DFT results

tellurium disulfide [#164] was studied in r²SCAN+rVV10, where its electron effective mass m* equals 0.19 mₑ.

C$_4$S$_6$ [#14] was studied in r²SCAN+rVV10, where its electron effective mass m* equals 2.20 mₑ.